{"formula": "Cu₂Pt", "sg": "P-3m1", "xc": "vdW-DF-cx", "DOS within ~0.2 eV of EF [states/eV per atom]": 0.344}
{"formula": "FeSbS₄", "sg": "P-6m2", "xc": "PBE+D3(BJ)", "DOS within ~0.2 eV of EF [states/eV per atom]": 0.524, "spin polarisation in the vicinity of the Fermi level [%]": -36.94, "largest atomic spin magnetic moment [μB]": 1.775}